Calculated properties

GGA-PBEsol gives tetragonal In$_{3}$Sc$_{5}$ [P4/mmm] a lattice parameter a of 3.253 Å, a c-axis lattice parameter of 16.80 Å, a density ρ of 5.319 g/cm^3, a mean NN distance of 3.082 Å and a shortest distance between indium and a neighbouring atom of 3.077 Å.
r²SCAN gives tetragonal BiPd$_{6}$Ti [P4/mmm] a lattice parameter a of 4.000 Å, a c-axis lattice parameter of 8.035 Å, a density ρ of 11.57 g/cm^3 and a mean NN distance of 2.752 Å.
r²SCAN+D3(BJ) gives WMo2S2Se4 [Cm] a lattice parameter a of 15.91 Å, a unit-cell edge length b of 3.263 Å, a c-axis lattice parameter of 7.425 Å, a density ρ of 7.091 g/cm^3, a mean NN distance of 2.467 Å and a lattice angle β of the conventional cell of 113.3 °.
r²SCAN gives tetragonal ordered Ba$_{0.25}$Sr$_{0.75}$ZrO$_{3}$ [P$\bar{4}$2m] a lattice parameter a of 5.819 Å, a c-axis lattice parameter of 8.387 Å, a density ρ of 5.596 g/cm^3, a mean NN distance of 2.208 Å, a shortest Zr nearest-neighbour distance of 2.081 Å and a d$_{max}$ from Zr to its first coordination shell of 2.113 Å.
r²SCAN predicts that monoclinic Ni$_{2}$Mg$_{2}$Si$_{3}$ [C2/m] has a lattice parameter a of 9.181 Å, a unit-cell edge length b of 3.770 Å, a c-axis lattice parameter of 6.288 Å, a density ρ of 4.279 g/cm^3, a mean NN distance of 2.375 Å and a lattice angle β of the conventional cell of 116.8 °.
GGA-PBEsol predicts that tetragonal FeYB [P4/nmm] has a lattice parameter a of 3.524 Å, a c-axis lattice parameter of 7.514 Å, a density ρ of 5.535 g/cm^3, a mean NN distance of 2.278 Å, a shortest B nearest-neighbour distance of 2.015 Å and a d$_{max}$ from B to its first coordination shell of 2.015 Å.
r²SCAN gives Cu8Ge [I4/mmm] (-0.5% biaxial strain in the (001) plane) a lattice parameter a of 7.577 Å, a c-axis lattice parameter of 3.708 Å, a density ρ of 9.065 g/cm^3, a mean NN distance of 2.508 Å, a shortest Ge nearest-neighbour distance of 2.542 Å and a d$_{max}$ from Ge to its first coordination shell of 2.585 Å.
r²SCAN gives cubic Cu$_{2}$Se [Pn$\bar{3}$m] a lattice parameter a of 5.177 Å, a density ρ of 4.932 g/cm^3 and a mean NN distance of 2.242 Å. Experiment gives Cu2Se (berzelianite, Fm-3m) a density of 6.835 g/cm³ (X-ray).